Computed values

We ran r2SCAN+rVV10 on HgAlS2 (space group C2) and found that its magnetization M is 0.00 μB/atom.
When La3Tl4Ge (space group No. 140) is calculated with r²SCAN, the magnetization M is 0.00 μB/atom.